Compound; Symmetry; System; measured; Theory; WF [eV]
NiYSi2; No. 63; (100) slab, non-spin-polarized; -; r2SCAN; 4.20
Ga; No. 225; (110) slab; Ga (Cmce): work function = 4.28 eV (clean surface in vacuum); PBEsol; 4.10
MnRhZn6; P4/mmm; (112) surface; -; r2SCAN; 4.59
Al8Fe3; No. 15; (10-1) slab; -; r2SCAN; 3.46